DFT results

Q: What does ωB97M-V//ωB97X-D3(BJ) give for the gas-phase dissociation MgEt(NH2) → MgEt + NH2 (remark: not checked against measurements)?
A: The bond dissociation energy at 0 K is 3.63 eV.

Q: What does PBE0-D3(BJ)//ωB97X-D3(BJ) give for the gas-phase dissociation RhCp(py) → RhCp + pyridine (py: pyridine) (remark: not checked against measurements)?
A: The bond dissociation energy at 0 K is 2.04 eV.

Q: What does B2GP-PLYP-D3(BJ)//ωB97X-D3(BJ) give for the gas-phase dissociation Zr(NH2)(NMe2) → Zr(NMe2) + NH2 (remark: not checked against measurements; a ground state's spin is unsure)?
A: The bond dissociation energy at 0 K is 4.25 eV.

Q: What does r2SCAN-D4//ωB97X-D3(BJ) give for the gas-phase dissociation GaCl(OEt) → Ga(OEt) + Cl (remark: not checked against measurements)?
A: The bond dissociation energy at 0 K is 2.38 eV.

Q: What does r2SCAN-D4//ωB97X-D3(BJ) give for the gas-phase dissociation c-C4F7 → C4F6 (SMILES FC1(F)[C]C(F)(F)C1(F)F) + F (parent molecule: heptafluorocyclobutyl radical) (remark: not checked against measurements)?
A: The bond dissociation energy at 0 K is 5.18 eV.

Q: What does r2SCAN-D4//ωB97X-D3(BJ) give for the unimolecular decomposition of CF<sub>2</sub>=CH to C<sub>2</sub>HF + F in the gas phase (parent molecule: 2,2-difluorovinyl radical) (remark: not checked against measurements)?
A: The bond dissociation energy at 0 K is 3.07 eV.

Q: What does CCSD(T)//ωB97X-D3(BJ) give for the gas-phase dissociation MgH → Mg + H (remark: not checked against measurements)?
A: The bond dissociation energy at 0 K is 1.26 eV.

Q: What does B2GP-PLYP-D3(BJ)//ωB97X-D3(BJ) give for Cl atom loss from gaseous HfHCl<sub>3</sub> to form HfHCl<sub>2</sub> (remark: not checked against measurements)?
A: The bond dissociation energy at 0 K is 5.43 eV.

Task: estimate the PBE0-D3(BJ)//ωB97X-D3(BJ) result for the gas-phase dissociation Hf(OMe)4(PH3) → Hf(OMe)3(PH3) + OCH3 (remark: not checked against measurements).
Answer: bond dissociation energy at 0 K 4.74 eV

Q: What does PBE0-D3(BJ)//ωB97X-D3(BJ) give for the gas-phase dissociation Al(iPr)Cl2 → Al(iPr)Cl + Cl (remark: not checked against measurements)?
A: The bond dissociation energy at 0 K is 4.93 eV.

Q: What does r2SCAN-D4//ωB97X-D3(BJ) give for the gas-phase dissociation SiMe2Br2 → SiMeBr2 + CH3 (remark: not checked against measurements)?
A: The bond dissociation energy at 0 K is 3.56 eV.

Q: What does B2GP-PLYP-D3(BJ)//ωB97X-D3(BJ) give for the gas-phase dissociation La(iPr-fmd) → La + iPr-fmd (iPr-fmd: N,N'-diisopropylformamidinato) (remark: not checked against measurements; a ground state's spin is unsure; spin-contaminated; an atom's spin-orbit lowering may be too small)?
A: The bond dissociation energy at 0 K is 4.73 eV.

Q: What does B2GP-PLYP-D3(BJ)//ωB97X-D3(BJ) give for the gas-phase dissociation Hf(MeCp)(NMe2) → Hf(MeCp) + NMe2 (remark: not checked against measurements; a ground state's spin is unsure; spin-contaminated)?
A: The bond dissociation energy at 0 K is 3.98 eV.

Q: What does ωB97M-V//ωB97X-D3(BJ) give for Ni(C<sub>2</sub>H<sub>4</sub>)(CO) → Ni(C<sub>2</sub>H<sub>4</sub>) + CO (gas phase) (remark: not checked against measurements)?
A: The bond dissociation energy at 0 K is 1.80 eV.

Q: What does PBE0-D3(BJ)//ωB97X-D3(BJ) give for the gas-phase dissociation HfCl(OMe)3 → Hf(OMe)3 + Cl (remark: not checked against measurements)?
A: The bond dissociation energy at 0 K is 5.34 eV.

Task: estimate the ωB97M-V//ωB97X-D3(BJ) result for the gas-phase dissociation GeCl4(NHMe2) → GeCl3(NHMe2) + Cl (remark: not checked against measurements).
Answer: bond dissociation energy at 0 K 3.26 eV